DFT results

## ScGeTe₃ (P2₁/m)
r2SCAN+rVV10 results
formation energy per atom: -0.7 eV atom⁻¹

## Cs₃YP₂O₈ (P2₁)
r2SCAN results
electron effective mass for density of states calculations: 0.51 m_e
effective conduction band density of states (300 K): 9.1e+18 cm⁻³
gap to the next-higher conduction band: 0.70 eV
hole DOS mass mdh: 15 m_e
300 K effective density of valence-band states NV: 1.5e+21 cm⁻³
VB1–VB2 splitting: 0.00 eV

## ZnAuMn₄N₂ (Amm2)
r2SCAN results
elastic tensor component C44: 76.1 GPa
elastic tensor component C55: 72.2 GPa
elastic tensor component C66: 63.3 GPa

## Sr2Pd4ZnSi3 (P-4m2)
r2SCAN results
G-modulus: 32.7 GPa
elastic modulus: 88.6 GPa
lateral contraction ratio ν: 0.36
density: 6.65 g/cc
bulk modulus (K): 102 GPa
universal elastic anisotropy (AU): 0.87

## FePd6Te (P4/mmm)
r2SCAN results
5p-projected electron count per Te site in the occupied bands: 3.9
EF-referenced center of mass of the occupied Te 5p partial DOS: -5.22 eV

## NbRb₂O₂F₃ (Pnma)
r2SCAN results
VB1–VB2 splitting: 0.00 eV

## BiPd₉Ti₂ (P4/mmm)
r2SCAN results
Ti–Pd nearest-neighbor distance: 2.71 angstrom
nearest-neighbour Pd–Pd distance: 2.72 angstrom
Pd–Bi nearest-neighbor distance: 2.80 angstrom

## Ta₂Sr₃O₈ (R-3m)
r2SCAN shifted to the HSE06 gap results
E_onset (direct absorption, α = 1/μm): 6.10 eV
calculated excess of the optical onset over the energy gap: 0.36 eV
E_onset (direct absorption, α = 10/μm): 7.04 eV
α_dir(589 nm): 0.00 per μm
photovoltaic efficiency limit of a 0.5 μm film from direct optical transitions: 0.0 %

## MgRuGe4 (I4/mcm)
r2SCAN results
nearest-neighbour Ge–Ge distance: 2.56 angstrom
Ru–Ge nearest-neighbor distance: 2.63 angstrom
Mg–Ru nearest-neighbor distance: 2.64 angstrom

## NaYBr4 (P2/m)
r2SCAN+rVV10 shifted to the HSE06 gap results
n∞: 1.81
ε∞: 3.29
refractive index n (λ = 589 nm): 1.85
long-wavelength refractive-index anisotropy: 0.059
birefringence Δn at 589 nm: 0.067
constringence: 29

## AlCo₂FeC (P4/mmm)
r2SCAN results
atomic volume: 10 Å3/atom

## Cu₂CsIBrCl (P2₁/m)
r2SCAN+rVV10 results
mean Bader effective charge QB of Cs: 0.85 e
mean Bader effective charge QB of Cu: 0.45 e
mean Bader effective charge QB of I: -0.38 e
mean Bader effective charge QB of Br: -0.67 e
mean Bader effective charge QB of Cl: -0.70 e

## CaLaTe2 (R-3m)
r2SCAN+rVV10 results
orbital-resolved DOS at EF for Ca 3d (eV⁻¹ per Ca atom): 0.26
orbital-resolved DOS at EF for La 5d (eV⁻¹ per La atom): 1.18
orbital-resolved DOS at EF for La 4f (eV⁻¹ per La atom): 0.17
orbital-resolved DOS at EF for Te 5s (eV⁻¹ per Te atom): 0.003
orbital-resolved DOS at EF for Te 5p (eV⁻¹ per Te atom): 0.069

## Sc3NiGe3 (C2/m)
r2SCAN results
DOS at EF: 0.44 per eV per atom

## CuK₃P₂S₇ (P2₁/c)
HSE06 results
calculated energy band gap: 3.4 eV

## BaSc2Sb2 (I4/mmm), 121Sb Mössbauer spectrum
r2SCAN+rVV10 results
δ(Sb) relative to InSb: 1.17 mm/s
quadrupole coupling eQV_zz at the Sb site: -3.53 mm/s
principal component of the electric field gradient at the antimony site: 8.06 ×10²¹ V/m²
asymmetry parameter η of the Sb EFG tensor: 0.00